First-principles data

Au2POF5 [Imm2], on the lattice of Ag2POF5 by PBEsol (remark: doubtful) → average Au-site bond length (first coordination sphere) 2.070 Å